Computed values

[HSE06] barium pyrocarbonate (BaC2O5) [C2/c]: calculated minimum vertical gap between the valence and conduction bands = 6.81 eV
[HSE06] Ba2CdP2 [Cmc2_1]: calculated minimum vertical gap between the valence and conduction bands = 1.37 eV, mass density = 4.87 g/cc, formation energy ΔE_cp relative to the most competing phases = -63 meV per atom
[r²SCAN] NaAgSe [P4/nmm]: mass density = 5.36 g/cc, formation energy ΔE_cp relative to the most competing phases = -20 meV per atom, cohesive energy = 2.90 eV atom⁻¹
[HSEsol] CaCu2TeBr2 [P2_1/c]: net spin moment = 0.0 μB per atom
[PBE] WMoReC3 [R3]: mass density = 13.48 g/cc, formation energy ΔE_cp relative to the most competing phases = 26 meV per atom, cohesive energy = 7.76 eV atom⁻¹, density of states at the Fermi energy = 0.24 per eV per atom
[r²SCAN] RbHgF4 [Cmmm]: net spin moment = 0.0 μB per atom
[r²SCAN] La6Pd7Bi6 [C222]: mass density = 9.31 g/cc, formation energy ΔE_cp relative to the most competing phases = 38 meV per atom, cohesive energy = 4.49 eV atom⁻¹, density of states at the Fermi energy = 0.064 per eV per atom
[a test of r²SCAN's magnetic order (no splitting calculated)] Sm2MnFeO6 [P2_1/c]: average altermagnetic spin splitting (HSE06) = 0.000 eV
[r²SCAN] VMo2P3 [P6_3/mmc]: enthalpy of formation = -0.8 eV atom⁻¹
[r²SCAN] BeAlBC2 [P2/m]: mean atomic volume = 7 Å^3/atom
[r²SCAN] chromium titanium aluminium carbide (TiCr2AlC2) [P6_3/mmc]: B_0 = 164 GPa
[r²SCAN] Y2Ni3Ir [R-3m], element: H: mean binding energy of the H atoms taken up on filling = 0.19 eV
[r²SCAN] Li3AuS2 [Ibam]: mass density = 4.56 g/cc, formation energy ΔE_cp relative to the most competing phases = -6 meV per atom, cohesive energy = 3.52 eV atom⁻¹
[r²SCAN] GdZrTc4 [P-3m1] (remark: the magnetic order is undecided): maximum on-site magnetic moment = 7.12 μB, magnetization = 0.00 T, magnitude of the spin polarisation P at the Fermi energy = 0.0 %, ferromagnetic stabilization energy relative to the lowest competing magnetic order = -1 meV per magnetic atom
[r²SCAN] ScW(BO3)2 [R-3]: maximum on-site magnetic moment = 1.50 μB, magnetization = 0.00 T, ferromagnetic stabilization energy relative to the lowest competing magnetic order = -18 meV per magnetic atom
[r²SCAN] ZrTiNi2Sn2 [R3m]: mean atomic volume = 18 Å^3/atom
[PBEsol] MnPt(CN)2 [R-3m]: mass density = 7.32 g/cc, density of states at the Fermi energy = 0.22 per eV per atom
[PBEsol] Ti4Nb13 [I4/m]: enthalpy of formation = 0.0 eV atom⁻¹
[r²SCAN] CeNi4B [P6/mmm] (remark: the magnetic order is undecided): net spin moment = 0.0 μB per atom
[r²SCAN] Ba4Cu2Sc2O9 [Fmmm]: enthalpy of formation = -2.7 eV atom⁻¹
[PBE+U] scheelite-type yttrium chromate(V): enthalpy of formation = -2.7 eV atom⁻¹
[PBE] Ni7Ga9 [P-31m]: mass density = 8.00 g/cc, formation energy ΔE_cp relative to the most competing phases = 24 meV per atom, cohesive energy = 3.93 eV atom⁻¹, density of states at the Fermi energy = 0.30 per eV per atom
[PBEsol] BiF3 [Ama2]: calculated E_gap = 5.2 eV
[PBE] KPt2B2 [I4/mmm]: mean atomic volume = 20 Å^3/atom